DFT results

According to EV93, VBiMnO5 (space group P-1, No. 2) has a maximum spin magnetic moment on a single atom of 4.454 Bohr magnetons.
At the DFT-r2SCAN level, an aluminum substitutional on iron (Al_Fe) in CoFe3Nb2 (space group P6_3/mmc, No. 194) (sublattice concentration 1/18) shows a cell length a of 4.892 Å, a cell length c of 7.897 Å, a ⟨d⟩ from the doped site to its 6 NNs of 2.476 Å and a relative change in volume per atom of 0.389 %.